Within rev-vdW-DF2//r²SCAN+rVV10, the reaction O-AlMeCl* + H → O-AlCl* + CH4 (ligand's removal by a hydrogen atom; following O-H* + AlMe2Cl → O-AlMeCl* + CH4; the grafted Al is bonded to one O and one OH of the surface) on hydroxylated α-cristobalite SiO₂(101) (single silanols, 4.9 OH/nm²) (1.63 nm² cell) (remark: not checked against measurements) is found to have an activation barrier (from the adsorbed state) of 0.71 eV, a transition-state energy (relative to the separated reactants) of 0.64 eV, a reverse barrier (from the adsorbed products) of 1.84 eV and an overall barrier (largest rise from any state to a later one, desorption included) of 0.71 eV. Within RPBE//r²SCAN+rVV10, the reaction SbH3(g) → SbH2* + H* (dissociative adsorption) at the two atoms of one dimer (bare Ge and bare Ge) on otherwise Cl-covered Ge(001) with a (2×1) reconstruction (2.56 nm² cell) (remark: r2SCAN+rVV10 missed its lab check on barriers) is found to have an activation barrier (from the adsorbed state) of 0.72 eV, a transition-state energy (relative to the separated reactants) of 0.22 eV and a reverse barrier of 1.45 eV. Within RPBE//r²SCAN+rVV10, the reaction CH3* + H* → CH4(g) (recombinative desorption) at two bonded surface atoms (Al-CH3 and As-H) on otherwise bare AlAs(110) surface (1.36 nm² cell) (remark: r2SCAN+rVV10 missed its lab check on barriers; a higher saddle may lie on the way) is found to have an activation barrier of 1.31 eV and a reverse barrier (from the adsorbed products) of 1.59 eV. The etch step (*Si)(*SiH)2SiF + HF(g) + NH3(g) → (*SiH)2SiF2 + *SiH + NH3(g) (HF breaking the Si-Si back bond, with NH3 as the proton's relay) on Si(110) with a monolayer of H (one on each outermost Si atom) (1.25 nm² cell) was studied in HSE06-D3(BJ)//r²SCAN+rVV10 with a CCSD(T) cluster correction (remark: r2SCAN+rVV10 missed its lab check on barriers; the saddle may be that of another motion), where its activation barrier (from the adsorbed state) equals 1.26 eV, its transition-state energy (relative to the separated reactants) equals 0.44 eV, its reverse barrier (from the adsorbed products) equals 1.57 eV and its overall barrier (largest rise from any state to a later one, desorption included) equals 1.26 eV. Within RPBE//r²SCAN+rVV10, the ligand transfer O* + MoF6 → O-MoF5* + F*, which hands F to a top Al atom (originally bonded to 3 O) on clean amorphous Al₂O₃ surface (1.11 nm² cell) (remark: not checked against measurements; a higher saddle may lie on the way; a ligand has nearly transferred in the adsorbed state; one patch of a glass that a learned potential made) is found to have an activation barrier (from the adsorbed state) of 0.01 eV. Within r²SCAN+rVV10, the etch step (*N)3Si(NH2) + HF(g) + NH3(g) → (*N)2SiF(NH2) + *NH + NH3(g) (HF breaking the Si-N back bond, with NH3 as the proton's relay) on amorphous Si₃N₄ surface terminated with 4.3 NH₂ and 4.3 NH per nm² (at the Si that starts bonded to N at 1.73, N at 1.73, N at 1.79 and N at 1.79 Å, whose 1.79 Å bond breaks, 1.16 nm² cell) (remark: this method missed its lab check on barriers; a higher saddle may lie on the way; a lower path may exist; its edge-sharing tetrahedra may be unusually reactive; one patch of a glass that a learned potential made; one site of one small amorphous model; other bonds change too; the saddle covers only a later part of the step; the surface is metastable, as it has a lower form) is found to have an activation barrier (from the adsorbed state) of 1.00 eV, a transition-state energy (relative to the separated reactants) of -0.51 eV and an overall barrier (largest rise from any state to a later one, desorption included) of 1.00 eV. The reaction F* + H* → HF(g) (recombinative desorption) at neighbouring atoms of two dimers in one row (Si-F and Ge-H) on otherwise clean Si(001)-2×1 (2.36 nm² cell) was studied in rev-vdW-DF2//r²SCAN+rVV10 (remark: r2SCAN+rVV10 missed its lab check on barriers; the reference surface relaxed to a lower form), where its activation barrier equals 2.07 eV, its reverse barrier (from the adsorbed products) equals 0.13 eV and its overall barrier (largest rise from any state to a later one, desorption included) equals 2.07 eV. Within HSE06-D3(BJ)//r²SCAN+rVV10, the ligand transfer Cl* + CF3COOH → CF3COO* + HCl, which hands CF3COO to a top Hf atom (originally bonded to 4 O and 3 Cl) on Cl-covered monoclinic HfO₂(1̄11), 9.2 Cl atoms/nm² (1.31 nm² cell) (remark: r2SCAN+rVV10 missed its lab check on barriers; a lower path may exist; includes the strain of a crowded layer) is found to have an activation barrier (from the adsorbed state) of 1.55 eV, a transition-state energy (relative to the separated reactants) of 1.02 eV and an overall barrier (largest rise from any state to a later one, desorption included) of 1.55 eV. Within HSE06-D3(BJ)//r²SCAN+rVV10, the reaction O-SiCl3* + H2O → O-SiCl2(OH)* + HCl (co-reactant's ligand exchange; following O-H* + SiCl4 → O-SiCl3* + HCl; the grafted Si is bonded to one O of the surface) on amorphous InGaZnO4 with 6.9 OH per nm² (1.16 nm² cell) (remark: r2SCAN+rVV10 missed its lab check on barriers; a lower path may exist; one patch of a glass that a learned potential made) is found to have an activation barrier (from the adsorbed state) of 1.36 eV, a transition-state energy (relative to the separated reactants) of 0.58 eV and a reverse barrier (from the adsorbed products) of 1.04 eV. The reaction SiH3* → SiH2* + H* (further dissociation; following SiH3(NiPr2) → SiH3* + NiPr2*; the grafted Si is bonded to no atom of the surface) on bare TiN(100) (1.16 nm² cell) was studied in rev-vdW-DF2//r²SCAN+rVV10 (remark: not checked against measurements), where its activation barrier equals 0.90 eV and its reverse barrier equals 0.44 eV. Within HSE06-D3(BJ)//r²SCAN+rVV10, the reaction GeH4(g) + H* → GeH3* + H2(g) (exchange with a surface group; the molecule's H atom bonds to the surface group's H atom, and the rest of the molecule stays on the surface) at a surface N adatom on 2×2-reconstructed AlN(0001) surface with N adatoms and H coverage (1.00 nm² cell) (remark: not checked against measurements) is found to have an activation barrier (from the adsorbed state) of 2.76 eV, a transition-state energy (relative to the separated reactants) of 2.41 eV and an overall barrier (largest rise from any state to a later one, desorption included) of 2.76 eV.